Formula  Symmetry  System  Theory  Result  observed
rock-salt YN  Fm-3m  F substituting for N, 6.25% F  r2SCAN+SOC  calculated widest gap in the density of states around E_F 0.592 eV; calculated energy of the lowest unoccupied state relative to the highest occupied state 0.000 eV  undoped YN (Fm-3m): band gap 1.5 eV
Ag2ZnAsS4  I-4  Se substituting for As, 1 in 4  r²SCAN  a-axis length 5.794 Å; unit-cell edge length c 10.66 Å; average distance from the dopant site to its 4 nearest neighbors 2.441 Å; relative variation of the volume per atom 0.649 %  -